{"formula": "amorphous SnO2", "case": "reaction Sn-O + HF → Sn-F + H-O of one molecule with one Sn-O bond, at one 2.05 Å bond picked as typical, with the attacked Sn bonded to 6 O, and the leaving O to 3 Sn at angles of 102° and 130° to the bond, before the molecule comes", "xc": "r2SCAN+rVV10", "remark": "a learned potential made the glass", "Bader atomic charge Q of the attacked tin centre [e]": 2.55, "QTAIM charge of the leaving O atom [e]": -1.29}